Simulation summary

Formula & Case & Functional & Remark & U_eff [eV] \\
\hline
interstitial O in amorphous In-Ga oxide (In:Ga = 1:1) & at a site where it rests at charge 0 as a peroxide ion, with O bonded to Ga at 1.94 Å, In at 2.27 Å, and O bonded to Ga at 1.89 Å, Ga at 2.07 Å & HISS & a learned potential made the glass; not checked against measurements, and a related check on crystals missed; a single hole may be bound too weakly; one site in one model & -0.95 \\